{"compound": "electron-induced ion-pair dissociation of gaseous CF3CH2CHF2 into CHF2⁺ and CF3CH2⁻", "system": "parent molecule: 1,1,1,3,3-pentafluoropropane", "method": "ωB97M-V//ωB97X-D3(BJ)", "remark": "not checked against measurements", "thermodynamic energy threshold E_thr at 0 K [eV]": 11.18}
{"compound": "amorphous InGaZnO4 of low density (5.53 g/cm³)", "system": "Zn atom (bonded to 4 O at 1.92 to 2.07 Å), defect-free, quenched sample 7", "method": "LAK on r²SCAN geometries", "remark": "such values missed their lab check; a learned potential made the glass", "C_Q(⁶⁷Zn) [MHz]": 20.9}
{"compound": "wurtzite-type Ga0.75Sc0.25N with gadolinium substituted on 8.33% of the cation sites", "system": "unstressed, one Ga32Sc12Gd4N48 SQS, uniform polarity inversion across the flat-layer hexagonal state", "method": "r2SCAN meta-GGA", "ferroelectric polarization Ps along c, half of the total reversal 2P_s [μC cm⁻²]": 113.3}
{"compound": "Ti5Si3", "space_group": "P63/mcm", "system": "Cu on Ti's site, the lowest of the inequivalent sites, rich limits set by the pure elements or spontaneous vacancies, ignoring other compounds", "method": "RPBE on r²SCAN geometries", "remark": "not checked against measurements", "dissolution energy of Cu from bulk Cu (Ti-rich) [eV]": 1.61, "dissolution energy of Cu from bulk Cu (Si-rich) [eV]": 0.41}
{"compound": "bare ruthenium(0001)", "system": "reaction [C5H7O2]* + Ru(tmm)(CO)3 → [C5H7O2]Ru(tmm)(CO)2* + CO (Ru(tmm)(CO)3 = tricarbonyl(trimethylenemethane)ruthenium) at a full inhibitor layer of acetylacetone (enol) (bound by Hacac → C5H7O2* + ½ H2; 2.5 per nm²), simulation cell cross-section 1.57 nm²", "method": "r²SCAN+rVV10", "net Bader charge of the reacting O atom at the TS [e]": -1.18, "net Bader charge of the reacting Ru atom at the TS [e]": 0.86, "net Bader charge of the reacting C atom at the TS [e]": 1.14}
{"compound": "reaction Hf(N(CH3)2)(NH2)* → Hf(N(CH3)2)* + NH2* on Hf/N-terminated HfN(100)", "method": "rev-vdW-DF2", "remark": "this method puts whole depositions too far uphill; the program warned about an electronic state", "reaction energy with each species adsorbed separately [eV]": 1.41}
{"compound": "free-standing (-111) slab of monoclinic (P21/c) HfO2 with 6 cation layers", "system": "bare, doped with 1 Zr for Hf per 44 Å² cell, dopants in the outermost cation layer", "method": "one-shot HSE06 on r²SCAN+rVV10 orbitals and geometries", "remark": "the same calculation in r2SCAN+rVV10 missed its lab check", "segregation energy from the film's middle (negative if favorable) [eV per Zr]": -0.117}
{"compound": "TaPd", "space_group": "P4/nmm", "system": "r2SCAN structure", "method": "HSE06 + Boltzmann transport with a constant relaxation time", "remark": "the same calculation in r2SCAN missed its lab check on Hall coefficients for a constant mean free path; a component's sign depends on the scattering that is assumed; so anisotropic that a polycrystal's value can lie far from the mean", "ordinary Hall coefficient R0 at 295 K in a weak field parallel to a (negative for electron-like carriers) [×10⁻¹⁰ m³/C]": 1.51, "ordinary weak-field Hall coefficient at 295 K with the field along the c axis (negative for electron-like carriers) [×10⁻¹⁰ m³/C]": 0.178, "orientationally averaged weak-field ordinary Hall coefficient at 295 K [×10⁻¹⁰ m³/C]": 1.07}